Within PBE0-D3(BJ)//ωB97X-D3(BJ), the gas-phase ion-pair formation e⁻ + (SiMeCl2)2 → CH3SiClSiCl2CH3⁺ (rearranged) + Cl⁻ + e⁻ (parent molecule: 1,1,2,2-tetrachloro-1,2-dimethyldisilane) (remark: not checked against measurements) is found to have a thermochemical threshold at 0 K of 7.91 eV.
the gas-phase ion-pair formation e⁻ + NbOCl3 → NbCl3⁺ + O⁻ + e⁻ was studied in CCSD(T)//ωB97X-D3(BJ) (remark: not checked against measurements; some of this molecule's thresholds have a large triples correction), where its thermochemical threshold at 0 K equals 14.25 eV.
Within CCSD(T)//ωB97X-D3(BJ), the gas-phase dissociative ionization e⁻ + PH(OMe) → P(OMe)⁺ + H + 2 e⁻ (remark: not checked against measurements) is found to have a thermochemical threshold at 0 K of 11.03 eV.
Within r²SCAN-D4//ωB97X-D3(BJ), dissociative electron capture by gaseous SiHFCl$_2$ to give SiHCl$_2$⁻ and atomic fluorine (remark: not checked against measurements) is found to have a thermochemical threshold at 0 K of 4.34 eV.
Within PBE0-D3(BJ)//ωB97X-D3(BJ), electron-impact ion-pair formation from gas-phase SiH$_2$(OH) yielding SiH$_2$⁺ and OH⁻ (remark: not checked against measurements) is found to have a thermochemical threshold at 0 K of 11.67 eV.
Within CCSD(T)//ωB97X-D3(BJ), the gas-phase dissociative electron attachment e⁻ + GaH3(SMe2) → GaH2(SMe2)⁻ (as loosely held pieces) + H (remark: not checked against measurements) is found to have a thermochemical threshold at 0 K of 2.66 eV.
Within r²SCAN-D4//ωB97X-D3(BJ), the gas-phase dissociative electron attachment e⁻ + NbO → Nb + O⁻ (remark: not checked against measurements) is found to have a thermochemical threshold at 0 K of 6.04 eV.
the gas-phase electron–Ir(O)H$_2$ collision process yielding the Ir(O)H⁺ fragment ion, a neutral H atom and 2 free electrons was studied in ωB97M-V//ωB97X-D3(BJ) (remark: not checked against measurements), where its thermochemical threshold at 0 K equals 12.30 eV.
the gas-phase dissociative ionization e⁻ + Ir(hfac)(C2H4)2 → Ir(hfac)(C2H4) + C2H4⁺ + 2 e⁻ (hfac: hexafluoroacetylacetonato) was studied in ωB97M-V//ωB97X-D3(BJ) (remark: not checked against measurements), where its thermochemical threshold at 0 K equals 12.55 eV.
Within PBE0-D3(BJ)//ωB97X-D3(BJ), the gas-phase dissociative electron attachment e⁻ + CHCl=CHCl → CHCl⁻ + CHCl (parent molecule: (Z)-1,2-dichloroethylene) (remark: not checked against measurements; a ground state's spin is unsure) is found to have a thermochemical threshold at 0 K of 5.51 eV.
Within ωB97M-V//ωB97X-D3(BJ), the gas-phase dissociative ionization e⁻ + ZrCl2(NH2)2 → ZrCl(NH2)2⁺ + Cl + 2 e⁻ (remark: not checked against measurements) is found to have a thermochemical threshold at 0 K of 11.52 eV.
the gas-phase dissociative electron attachment e⁻ + Si(NH2) → Si + NH2⁻ was studied in PBE0-D3(BJ)//ωB97X-D3(BJ) (remark: not checked against measurements), where its thermochemical threshold at 0 K equals 3.80 eV.
Within r²SCAN-D4//ωB97X-D3(BJ), the gas-phase dissociative ionization e⁻ + [AlMe2(OiPr)]2 → AlMe2(OiPr)⁺ + AlMe2(OiPr) + 2 e⁻ (remark: not checked against measurements) is found to have a thermochemical threshold at 0 K of 11.24 eV.
Within B2GP-PLYP-D3(BJ)//ωB97X-D3(BJ), the gas-phase dissociative ionization e⁻ + CF3OCF3 → CF3O⁺ (much stretched) + CF3 + 2 e⁻ (parent molecule: bis(trifluoromethyl) ether) (remark: this method's mean absolute error is over its lab check's limit; DFT may falsely share the charge between the ion's pieces) is found to have a thermochemical threshold at 0 K of 17.18 eV.
Within B2GP-PLYP-D3(BJ)//ωB97X-D3(BJ), fragmentation of the vapor-phase tetrahydrofuran adduct TaF$_5$·THF on electron capture into a neutral fluorine atom and [TaF$_4$·THF]⁻ (a cluster of weakly bound fragments) (thf: tetrahydrofuran) (remark: not checked against measurements) is found to have a thermochemical threshold at 0 K of 5.19 eV.
Within PBE0-D3(BJ)//ωB97X-D3(BJ), the gas-phase ion-pair formation e⁻ + TaS2 → TaS⁺ + S⁻ + e⁻ (remark: not checked against measurements; a ground state's spin is unsure) is found to have a thermochemical threshold at 0 K of 10.71 eV.
the gas-phase electron-impact dissociative ionization Ga(O$_2$CH)$_3$ + e⁻ → O$_2$CH⁺ (rearranged) + Ga(O$_2$CH)$_2$ + 2e⁻ was studied in ωB97M-V//ωB97X-D3(BJ) (remark: not checked against measurements), where its thermochemical threshold at 0 K equals 12.08 eV.
Within B2GP-PLYP-D3(BJ)//ωB97X-D3(BJ), the gas-phase dissociative electron attachment e⁻ + GeMe(OH)2 → GeMe(OH) + OH⁻ (remark: not checked against measurements) is found to have a thermochemical threshold at 0 K of 1.02 eV.
Within ωB97M-V//ωB97X-D3(BJ), the reaction CF$_3$COF(g) + e⁻ → CF$_3$CO(g) + F⁻(g) (parent molecule: trifluoroacetyl fluoride) (remark: not checked against measurements) is found to have a thermochemical threshold at 0 K of 1.77 eV.
Within CCSD(T)//ωB97X-D3(BJ), the OH⁺ + NbO$_2$ + 2e⁻ fragmentation channel of gas-phase NbO$_2$(OH) under electron impact (remark: not checked against measurements; some of this molecule's thresholds have a large triples correction) is found to have a thermochemical threshold at 0 K of 17.84 eV.
Within PBE0-D3(BJ)//ωB97X-D3(BJ), gas-phase dissociative attachment (e + YCl$_2$(NCO) → NCO + YCl$_2$⁻) (remark: not checked against measurements) is found to have a thermochemical threshold at 0 K of 3.88 eV.
Within ωB97M-V//ωB97X-D3(BJ), the gas-phase dissociative electron attachment e⁻ + Si(OH)2(OMe)2 → Si(OH)2(OMe)⁻ + OCH3 (remark: not checked against measurements) is found to have a thermochemical threshold at 0 K of 3.85 eV.
Within B2GP-PLYP-D3(BJ)//ωB97X-D3(BJ), the gas-phase dissociative electron attachment e⁻ + RuEt(CO) → RuEt⁻ + CO (remark: not checked against measurements) is found to have a thermochemical threshold at 0 K of 2.03 eV.
the gas-phase ion-pair formation e⁻ + Mo(CO)4(PMe3) → Mo(CO)3(PMe3)⁻ + CO⁺ + e⁻ was studied in B2GP-PLYP-D3(BJ)//ωB97X-D3(BJ) (remark: not checked against measurements), where its thermochemical threshold at 0 K equals 14.68 eV.